{"compound": "AgCo₂Te₄", "space_group": "No. 227", "method": "r²SCAN", "L*": 72, "CIELAB a* (+ red, − green)": 2, "CIELAB b*": 1, "C* value in CIELAB color space": 2}
{"compound": "La₂Rh₅Ga₄", "space_group": "No. 69", "method": "r²SCAN", "L*": 78, "CIELAB a* (+ red, − green)": 2, "CIELAB b*": 2, "C* value in CIELAB color space": 3}
{"compound": "La₂Pt₄AgSn₃", "space_group": "No. 115", "method": "r²SCAN", "L*": 75, "CIELAB a* (+ red, − green)": -1, "CIELAB b*": 9, "C* value in CIELAB color space": 9}
{"compound": "BaMg2Sn4", "space_group": "Immm", "method": "r²SCAN", "L*": 78, "CIELAB a* (+ red, − green)": -2, "CIELAB b*": -5, "C* value in CIELAB color space": 5}
{"compound": "YCu₂Ge", "space_group": "No. 63", "method": "r²SCAN", "L*": 77, "CIELAB a* (+ red, − green)": -1, "CIELAB b*": 1, "C* value in CIELAB color space": 1}
{"compound": "MnPt₅Sb", "space_group": "No. 123", "method": "r²SCAN", "L*": 84, "CIELAB a* (+ red, − green)": -1, "CIELAB b*": 1, "C* value in CIELAB color space": 1}
{"compound": "ordered LaSe₀.₅S₀.₅", "space_group": "No. 166", "method": "r²SCAN+rVV10", "L*": 59, "CIELAB a* (+ red, − green)": 28, "CIELAB b*": 17, "C* value in CIELAB color space": 33}
{"compound": "Ni₂Cu₂AuZn₂", "space_group": "No. 12", "method": "r²SCAN", "L*": 81, "CIELAB a* (+ red, − green)": -1, "CIELAB b*": -1, "C* value in CIELAB color space": 1}
{"compound": "LaAu₄Ge₂", "space_group": "No. 65", "method": "r²SCAN", "L*": 79, "CIELAB a* (+ red, − green)": -2, "CIELAB b*": 4, "C* value in CIELAB color space": 4}
{"compound": "Au7Ga", "space_group": "Fm-3m", "method": "r²SCAN", "L*": 84, "CIELAB a* (+ red, − green)": 3, "CIELAB b*": 11, "C* value in CIELAB color space": 12}
{"compound": "Hf6ZnBi2", "space_group": "P-62m", "method": "r²SCAN", "L*": 77, "CIELAB a* (+ red, − green)": -2, "CIELAB b*": 5, "C* value in CIELAB color space": 6}
{"compound": "Hf₃AuC", "space_group": "No. 221", "method": "r²SCAN", "L*": 73, "CIELAB a* (+ red, − green)": -3, "CIELAB b*": -9, "C* value in CIELAB color space": 10}
{"compound": "Ba₂Pt₆ZnSi", "space_group": "No. 166", "method": "r²SCAN", "L*": 77, "CIELAB a* (+ red, − green)": 3, "CIELAB b*": -3, "C* value in CIELAB color space": 4}
{"compound": "NiInSb", "space_group": "No. 216", "method": "r²SCAN", "L*": 84, "CIELAB a* (+ red, − green)": -1, "CIELAB b*": 9, "C* value in CIELAB color space": 9}
{"compound": "Mg₂NbRh₃", "space_group": "No. 123", "method": "r²SCAN", "L*": 77, "CIELAB a* (+ red, − green)": -3, "CIELAB b*": 2, "C* value in CIELAB color space": 4}
{"compound": "Fe2HfSn", "space_group": "Fm-3m", "method": "r²SCAN", "L*": 69, "CIELAB a* (+ red, − green)": 8, "CIELAB b*": 0.00, "C* value in CIELAB color space": 8}
{"compound": "Ta2RhGa3", "space_group": "P63/mmc", "method": "r²SCAN", "L*": 74, "CIELAB a* (+ red, − green)": 5, "CIELAB b*": -3, "C* value in CIELAB color space": 6}
{"compound": "La₆Mg₅Bi", "space_group": "No. 65", "method": "r²SCAN", "L*": 81, "CIELAB a* (+ red, − green)": 1, "CIELAB b*": 7, "C* value in CIELAB color space": 7}
{"compound": "Sc₃AsP₂", "space_group": "No. 62", "method": "r²SCAN", "L*": 70, "CIELAB a* (+ red, − green)": 0.00, "CIELAB b*": 1, "C* value in CIELAB color space": 2}
{"compound": "NiPdF₂", "space_group": "No. 166", "method": "r²SCAN+U+rVV10", "L*": 71, "CIELAB a* (+ red, − green)": 2, "CIELAB b*": 11, "C* value in CIELAB color space": 12}
{"compound": "Ta₆NiAu", "space_group": "No. 200", "method": "r²SCAN", "L*": 85, "CIELAB a* (+ red, − green)": -2, "CIELAB b*": 0.00, "C* value in CIELAB color space": 2}
{"compound": "TaNb3Mo", "space_group": "P-1", "method": "r²SCAN", "L*": 79, "CIELAB a* (+ red, − green)": 2, "CIELAB b*": 0.00, "C* value in CIELAB color space": 2}
{"compound": "KZn₂Ge₂", "space_group": "No. 139", "method": "r²SCAN", "L*": 75, "CIELAB a* (+ red, − green)": -4, "CIELAB b*": -4, "C* value in CIELAB color space": 6}
{"compound": "ScCoRu₂C", "space_group": "No. 123", "method": "r²SCAN", "L*": 77, "CIELAB a* (+ red, − green)": -2, "CIELAB b*": 2, "C* value in CIELAB color space": 2}